Simulation summary

DD-r²SCAN gives interstitial H in monoclinic HfO2 (P21/c) (net spin 0 μB at charge +1 and 1 μB at charge 0, in a metastable form at charge 0) (remark: one charge is never the lowest (negative U); such values missed their lab check) a vertical defect-to-conduction-band transition energy, initial charge 0 of 1.71 eV.